Calculations on W2Al3Ge in #1 with DFT (r2SCAN) yield a tungsten 5d density of states at the Fermi energy per eV per tungsten atom of 0.46, an aluminum 3p density of states at the Fermi energy per eV per aluminum atom of 0.081, a germanium 4s density of states at the Fermi energy per eV per germanium atom of 0.015 and a germanium 4p density of states at the Fermi energy per eV per germanium atom of 0.053.